DFT results

[r2SCAN] interstitial O near the interface of amorphous Al2O3 on bixbyite In2O3(001), 0.4 Å into the amorphous Al2O3 from interface 2, bonded to 2 Al + 1 In at charge +2, bonded to 4 Al at charge -2 (remark: one site in one model; one charge is only metastable; the defect moves or rebonds away from this site; its depth differs with its charge; the same calculation in HSE06 missed its lab check): transition level above valence band of bixbyite In2O3 (-1/-2) = 1.73 eV